{"formula": "B5N4P", "sg": "R3m", "case": "(0001)-plane biaxial strain: -4.5%, cell clamped out of plane", "xc": "PET-MAD-S 1.6 (machine-learned potential)", "strain-induced change in total energy [meV atom⁻¹]": 67.08, "avg. in-plane stress (+ = tension) [GPa]": -37.95}
{"formula": "Ti2ZrHfO8", "sg": "Pm", "case": "uniaxially strained by +3% along [010], zero transverse strain", "xc": "MACE-MPA-0 (machine-learned potential)", "strain-induced change in total energy [meV atom⁻¹]": 5.241, "uniaxial stress (tension positive) [GPa]": 4.649}
{"formula": "titanium orthosilicate", "sg": "Pmma", "case": "+0.75% biaxial strain parallel to (001)", "xc": "PET-OMat-S (machine-learned potential)", "strain-induced change in total energy [meV atom⁻¹]": 0.642, "avg. in-plane stress (+ = tension) [GPa]": 0.659}
{"formula": "Co4Cu3", "sg": "P3m1", "case": "+3% shear strain between [1-100] and [11-20]", "xc": "PET-OMat-S (machine-learned potential)", "strain-induced change in total energy [meV atom⁻¹]": 2.242, "shearing stress [GPa]": 2.120}
{"formula": "Hf2ZrTiS8", "sg": "P2/m", "case": "-3% biaxial strain in the (001) plane", "xc": "SevenNet-0+D3(BJ) (machine-learned potential)", "strain-induced change in total energy [meV atom⁻¹]": 18.65, "avg. in-plane stress (+ = tension) [GPa]": -4.924}
{"formula": "Zr3NbMo2N6", "sg": "Cm", "case": "+1% biaxial strain in the (010) plane, other dimensions held", "xc": "PET-MAD-S 1.6 (machine-learned potential)", "strain-induced change in total energy [meV atom⁻¹]": 4.386, "avg. in-plane stress (+ = tension) [GPa]": 6.075}
{"formula": "ZnSiO3", "sg": "R32", "case": "+2.4% uniaxial strain along [0001]", "xc": "SevenNet-0 (machine-learned potential)", "strain-induced change in total energy [meV atom⁻¹]": 5.296, "uniaxial stress (tension positive) [GPa]": 7.796}
{"formula": "indium antimonide", "case": "-1.2% axial strain in the [111] direction", "xc": "PET-MAD-S 1.6 (machine-learned potential)", "strain-induced change in total energy [meV atom⁻¹]": 0.986, "uniaxial stress (tension positive) [GPa]": -0.802}
{"formula": "Co5Ru3", "sg": "Pmm2", "case": "(010)-plane biaxial strain: +3%, cell clamped out of plane", "xc": "MACE-MPA-0 (machine-learned potential)", "strain-induced change in total energy [meV atom⁻¹]": 32.69, "avg. in-plane stress (+ = tension) [GPa]": 13.09}
{"formula": "manganese diboride", "sg": "P6/mmm", "case": "-1.5% biaxial strain parallel to (0001)", "xc": "SevenNet-l3i5 (machine-learned potential)", "strain-induced change in total energy [meV atom⁻¹]": 4.996, "avg. in-plane stress (+ = tension) [GPa]": -7.375}
{"formula": "Zr3Si3N8", "sg": "R3", "case": "+1.2% biaxial strain parallel to (0001)", "xc": "DFT (PBEsol)", "strain-induced change in total energy [meV atom⁻¹]": 3.170, "avg. in-plane stress (+ = tension) [GPa]": 3.543}
{"formula": "GeSi2O6", "sg": "C2", "case": "+1% biaxial strain parallel to (001)", "xc": "PET-MAD-S 1.6 (machine-learned potential)", "strain-induced change in total energy [meV atom⁻¹]": 0.653, "avg. in-plane stress (+ = tension) [GPa]": 0.805}
{"formula": "AlGa3As4", "sg": "Pm", "case": "(001)-plane biaxial strain: +2%, cell clamped out of plane", "xc": "PET-OMAD-S (machine-learned potential)", "strain-induced change in total energy [meV atom⁻¹]": 8.976, "avg. in-plane stress (+ = tension) [GPa]": 2.975}
{"formula": "FeOCl-type titanium nitride bromide", "case": "+1.5% biaxial strain parallel to (001)", "xc": "r²SCAN+rVV10", "strain-induced change in total energy [meV atom⁻¹]": 5.897, "avg. in-plane stress (+ = tension) [GPa]": 3.523}
{"formula": "VTaN2", "sg": "P3m1", "case": "-2% axial strain in the [0001] direction", "xc": "DFT (r2SCAN)", "remark": "doubtful", "strain-induced change in total energy [meV atom⁻¹]": 7.818}
{"formula": "SnZrSrBaO6", "sg": "F-43m", "case": "+1.5% axial strain in the [001] direction", "xc": "PET-OMat-S (machine-learned potential)", "strain-induced change in total energy [meV atom⁻¹]": 2.259, "uniaxial stress (tension positive) [GPa]": 3.256}
{"formula": "Ge7Si3", "sg": "R3m", "case": "+0.5% biaxial strain parallel to (11-20)", "xc": "Tersoff (force field)", "strain-induced change in total energy [meV atom⁻¹]": 0.625, "avg. in-plane stress (+ = tension) [GPa]": 0.910}
{"formula": "ReMo2ZrS8", "sg": "P3m1", "case": "-1.2% biaxial strain parallel to (0001)", "xc": "PBE+D3(BJ)", "strain-induced change in total energy [meV atom⁻¹]": 4.444, "avg. in-plane stress (+ = tension) [GPa]": -2.704}
{"formula": "GaInO3", "sg": "R32", "case": "-1% biaxial strain parallel to (0001)", "xc": "PET-OMat-S (machine-learned potential)", "strain-induced change in total energy [meV atom⁻¹]": 2.475, "avg. in-plane stress (+ = tension) [GPa]": -3.437}
{"formula": "Mo2S2SeTe", "sg": "P3m1", "case": "-1.5% biaxial strain parallel to (0001)", "xc": "DFT (LDA)", "strain-induced change in total energy [meV atom⁻¹]": 6.985, "avg. in-plane stress (+ = tension) [GPa]": -4.019}
{"formula": "Pd3Pt3Fe2", "sg": "P4mm", "case": "+0.8% biaxial strain parallel to (001)", "xc": "PET-OMat-S (machine-learned potential)", "strain-induced change in total energy [meV atom⁻¹]": 1.196, "avg. in-plane stress (+ = tension) [GPa]": 1.594}
{"formula": "HgCd3Mg2Te6", "sg": "Cm", "case": "+2% biaxial strain parallel to (100)", "xc": "MACE-MPA-0 (machine-learned potential)", "strain-induced change in total energy [meV atom⁻¹]": 2.964, "avg. in-plane stress (+ = tension) [GPa]": 0.654}
{"formula": "HfZrGe2O8", "sg": "I-4", "case": "+1.6% biaxial strain in the (001) plane, other dimensions held", "xc": "MACE-MPA-0+D3(BJ) (machine-learned potential)", "strain-induced change in total energy [meV atom⁻¹]": 8.991, "avg. in-plane stress (+ = tension) [GPa]": 8.237}
{"formula": "Ni4AuCuSn2", "sg": "Amm2", "case": "+0.5% uniaxial strain along [100]", "xc": "SevenNet-l3i5 (machine-learned potential)", "strain-induced change in total energy [meV atom⁻¹]": 0.113, "uniaxial stress (tension positive) [GPa]": 0.494}